Simulation summary

We ran r2SCAN on HSE06 geometries on Wᵢ in 4H-CSi [#186] (4H polytype, charge +3, spin 1/2, about Cs symmetry, nucleus: C with 3 Si at 1.87 to 1.97 Å and 1 W at 1.98 Å, 1.98 Å from the atom with the most spin) (remark: in a test radical the isotropic part was over 25% off the all-electron value) and found that its ¹³C Fermi contact term a is 7.81 MHz and its ¹³C anisotropic hyperfine parameter b (A∥ = a + 2b) is 13.5 MHz.